Q: What does r2SCAN meta-GGA give for InNiF6 [R-3]?
A: The largest atomic spin magnetic moment is 2.248 μB.

Task: estimate the r2SCAN meta-GGA result for PdCoNiRhO6 [R3].
Answer: largest atomic spin magnetic moment 1.570 μB and energy of mixing ΔE_mix (reference states: PdCo2RhO6 and PdNi2RhO6, both in space group R3) -20.52 meV per atom

Task: estimate the r²SCAN-L result for a neutral H vacancy defect (VH) (site 3 of 3) in NaH3O2 [Pbca] (simulation box of 48 atoms) (remark: doubtful: differences from other cells or methods may come from unequal k-meshes, smearings or other settings).
Answer: largest atomic spin magnetic moment 0.468 μB

Task: estimate the GGA-PBEsol result for a (100) slab of NdOBr [P4/nmm] (4.0 Å slab).
Answer: largest atomic spin magnetic moment 2.867 μB